First-principles data

DFT (r2SCAN) predicts that trigonal Cu<sub>2</sub>MgS<sub>2</sub> (P-3m1) has an electron eff. mass (ab plane) of 0.23 m_0 and an electron mass parallel to the c-axis of 0.17 m_0.